Simulation summary

C12H9InO6 [Pmc21] by r²SCAN+rVV10 shifted to the HSE06 gap -> refractive index at 589 nm (along a) 2.29, refractive index at 589 nm (along b) 1.63, refractive index at 589 nm (along c) 1.95
Br5CaGeRb [C2/c] by r²SCAN+rVV10 shifted to the HSE06 gap -> refractive index at 589 nm (at 20° from c) 1.91, refractive index at 589 nm (along b) 1.91, refractive index at 589 nm (at 44° from a) 2.00
ClCrLaO4 [C2/m] by r²SCAN shifted to the HSE06 gap -> refractive index at 589 nm (along b) 2.01, refractive index at 589 nm (along c) 2.15, refractive index at 589 nm (perpendicular to the bc plane) 2.19
ScVTe2O8 [P21/c] by r²SCAN+rVV10 shifted to the HSE06 gap -> refractive index at 589 nm (along b) 2.15, refractive index at 589 nm (at 41° from c) 2.17, refractive index at 589 nm (at 19° from a) 2.28